Calculated properties

Rb₃MoN₃ in No. 63 / r2SCAN / distance to the next valence band: 0.00 eV
K₂LiSbO₄ in No. 82 / r2SCAN / distance to the next valence band: 0.00 eV
La₂Th₂O₇ in No. 115 / r2SCAN / distance to the next valence band: 0.00 eV
BeAl₂S₄ in No. 121 / r2SCAN / distance to the next valence band: 0.00 eV
AgZn₃GaS₅ in No. 1 / r2SCAN / distance to the next valence band: 0.02 eV
Ca₂ZnO₃ in No. 71 / r2SCAN / distance to the next valence band: 0.03 eV
CsZnH₃ in No. 14 / r2SCAN / distance to the next valence band: 0.16 eV
Cs₄Ac₃BiS₈ in No. 166 / r2SCAN+rVV10 / distance to the next valence band: 0.14 eV
RbTaTeO6 in P-31c / r2SCAN / distance to the next valence band: 0.00 eV
ZrS₂ in No. 87 / r2SCAN+rVV10 / distance to the next valence band: 0.02 eV
C₁₈H₁₇FN₂O in No. 2 / r2SCAN+rVV10 / distance to the next valence band: 0.17 eV
AgSbOSe in No. 129 / r2SCAN / distance to the next valence band: 0.82 eV
BaAuScSe₂S in No. 63 / r2SCAN / distance to the next valence band: 0.18 eV
NaZn₂AlTe₄ in No. 121 / r2SCAN+rVV10 / distance to the next valence band: 0.02 eV
NaAlTeS in No. 9 / r2SCAN+rVV10 / distance to the next valence band: 0.18 eV
C₁₄H₁₄BrF₃O₂ in No. 2 / r2SCAN+rVV10 / distance to the next valence band: 0.08 eV